Simulation summary

Calculations on the 12 O atoms (those within 4 Å of the defect) at an O vacancy (charge 0; the missing O was bonded to 1 In, 2 Ga and 1 Zn; nearest metals Ga at 1.6 Å, In at 1.7 Å, Ga at 2.1 Å, Zn at 2.5 Å and Zn at 3.6 Å) in amorphous In-Ga-Zn oxide (In:Ga:Zn = 1:2:1) with DFT-r2SCAN (remark: not checked against measurements; a learned potential made the glass) yield an average initial-state O 1s core-level binding energy shift relative to the same atoms in the defect-free structure of 0.04 eV.
Calculations on the 8 O atoms (those within 4 Å of the defect) at an O vacancy holding one H (charge +1; as H on metal; the missing O was bonded to 2 In and 1 Ga; nearest metals Ga at 1.9 Å, In at 2.1 Å, In at 2.5 Å, Ga at 3.3 Å and In at 3.7 Å) in amorphous InGaZnO4 with a low mass density of 4.75 g cm⁻³ with DFT-r2SCAN (remark: not checked against measurements; a learned potential made the glass; without the cell's charged background, about 0.2 eV higher per unit of positive charge) yield an average initial-state O 1s core-level binding energy shift relative to the same atoms in the defect-free structure of 0.38 eV.